With r2SCAN, we obtain for near-interfacial H_i defect in an a-HfO2/a-InGa3Zn2O8 stack (0.6 Å inside a-InGa3Zn2O8 from interface 2, coordinated by 1 O (q = +1) or by 1 Ga and 1 Hf (q = -1)) (remark: one site in one model; one charge is only metastable; the glass itself may hold the carrier; the same calculation in HSE06 missed its lab check) a transition level above valence band of amorphous InGa3Zn2O8 (+1/-1) of 2.33 eV.
With HSE06 ΔSCF on r2SCAN+rVV10 geometries, we obtain for an N atom (bonded to H and 2 C) of intact adsorbed imidazole on hydroxylated monoclinic HfO2(-111) surface (2.3 terminal OH/nm², 2.3 bridging OH/nm²) (coverage = 0.76/nm2) (remark: its lab check passed, but had no case like this) a core-level N 1s binding energy (from the vacuum level of the adsorbate-free surface, calibrated to one measured line) of 407.14 eV.
Calculations on the reaction O-H* + RuCpEt(CO)2 → O-Ru(C5H5)(CO)2* + C2H6 (RuCpEt(CO)2 = dicarbonyl(cyclopentadienyl)(ethyl)ruthenium) on β-Si3N4(0001) with 6.0 OH and 6.0 NH per nm² (1.50 nm² cell) with rev-vdW-DF2//r2SCAN+rVV10 (remark: not checked against measurements; the slab has a lower form) yield a reaction energy (from the separated reactants to the adsorbed products) of -0.97 eV, a reaction energy (from the separated reactants to the separated products) of -0.72 eV and a desorption energy of the gaseous product of 0.25 eV.
Calculations on an In atom (bonded to 6 O at 2.08 to 2.48 Å) in amorphous indium gallium zinc oxide with an atomic ratio of In:Ga:Zn = 3:1:2 (defect-free, melt-quenched sample 2) with HSE06 on r2SCAN geometries (remark: such values missed their lab check, which had only other elements; a learned potential made the glass) yield a quadrupole coupling C_Q of ¹¹⁵In of -193 MHz.
Calculations on an O atom (neighbours Ga at 1.81 Å (which has 4 O), Zn at 1.92 Å (4 O), Zn at 1.95 Å (4 O)) in amorphous indium gallium zinc oxide with an atomic ratio of In:Ga:Zn = 1:1:4 (undefected host, quenched structure no. 4, broadening width 1 eV, energies corrected to reproduce the experimental peak in ZnO) with r2SCAN with a full core hole (remark: not checked against measurements; a learned potential made the glass) yield a peak cross-section of the O K-edge absorption (1st of 3 peaks) of 1.17 Mb, a peak cross-section of the O K-edge absorption (2nd of 3 peaks) of 0.57 Mb and a peak cross-section of the O K-edge absorption (3rd of 3 peaks) of 0.40 Mb.
With r2SCAN+rVV10, we obtain for polar orthorhombic ZrO2 (space group Pca2₁) ((001) film, ε_biax = +3%, homogeneous ferroelectric switching, layer-swapping path (polar to spacer, spacer to polar)) (remark: not checked against measurements; the path passes a structure below both polar states) a switching barrier of 10.3 meV per formula unit.
With harmonic transition-state theory on r2SCAN+rVV10//rev-vdW-DF2, we obtain for the TiSi2(111) surface reaction SiH3Cl* → SiH2Cl* + H* (C54 structure, Si-terminated slab, 10.3 at./nm² of preadsorbed Cl) (surface cell area 1.36 nm²) (remark: the same calculation in rev-vdW-DF2 missed its lab check on clean surfaces' barriers; the layer has a lower arrangement that the search missed; the surface itself rearranges; counts from the reactant's rearranged layer; the top may be too high, as its layer is in a higher form than the reactant's; may include a further rebuilding of the surface) a log10 of the reaction probability per collision from the gas (300 °C, if the layer doesn't block it) of -13.4.
With transition-state theory on optB88-vdW//r2SCAN+rVV10, we obtain for the reaction MoOCl4 → MoOCl3* + Cl* at a full inhibitor layer of butanethiol (bound by BuSH → C4H9S* + ½ H2; 5.9 per nm²), less one molecule per cell, on bare Mo(110) slab (1.54 nm² supercell, gas pressure 10 Pa) (remark: not checked against measurements; an unconfirmed saddle; its electronic state is in doubt; the inhibitors move aside, over an unknown barrier; with estimated vibrations) a Arrhenius activation energy of the reaction from the adsorbed state (400 °C) of 0.04 eV, a log10 of the rate constant of the reaction from the adsorbed state in s⁻¹ (400 °C) of 12.9 and a log10 of the forward rate per site in s⁻¹, ignoring the reverse reaction (400 °C) of 4.1.
Calculations on the reaction As-As + H2O → As-OH + H-As of one molecule with one As-As bond in amorphous As2Se3 (at one 2.57 Å bond picked as typical, with the attacked As bonded to 2 Se and 1 As, and the leaving As to 2 Se and 1 As at angles of 96° and 97° to the bond) with PBE0-D3(BJ) on r2SCAN+rVV10 geometries (remark: barely checked against measurements; a learned potential made the glass; probably about 0.2 eV too low, to judge by coupled cluster on molecules; the highest of 2 saddles; a higher saddle may lie on the way) yield a transition-state energy (relative to the free gas and the empty glass) of 2.12 eV and an activation barrier (from the molecule's lowest state beside the bond) of 2.38 eV.
With HSE06, we obtain for near-interfacial O_i defect in an a-HfO2/a-InGaZn4O7 stack (1.2 Å inside a-HfO2 from interface 1, coordinated by 2 O (q = +2) or by 2 Hf and 1 Zn (q = -2)) (remark: one site in one model; the defect moves or rebonds away from this site; its depth differs with its charge; this method missed its lab check; includes rebonding) a mass-weighted displacement ΔQ between the charge states (+2/0) of 22.0 amu^½ Å.
With PBEsol ΔSCF on r2SCAN+rVV10 geometries, we obtain for an N atom (bonded to 2 C and Hf, and to Ga of the surface) of intact adsorbed HfCp(NMe2)3 on bare amorphous InGaZnO4 substrate (coverage = 0.86/nm2) (remark: not checked against measurements; one small patch, and a learned potential made the glass) a core-level N 1s binding-energy shift (relative to N bonded to 2 C and Hf in gaseous HfCp(NMe2)3) of 1.08 eV.
Calculations on thermal ALD of Al3Sc on Al/Sc-terminated Al3Sc(111) from ScBr3, then Al(CH3)2Cl, then H2 (doses: 10 Pa for 2 s then 100 Pa for 10 s then 100 Pa for 10 s, with 5 s purges) with a mean-field microkinetic model on RPBE//rev-vdW-DF2 (worse than guessing on published processes) (remark: this model missed its lab check; saturation is unsure, as dense layers rebuild the surface; etching, with solid C favoured; that may be false, as this functional puts deposition too far uphill; not yet steady; etching may be this functional's error) yield a net Al growth per cycle (200 °C) of -0.83 atoms/nm² and a net Sc growth per cycle (200 °C) of -0.28 atoms/nm².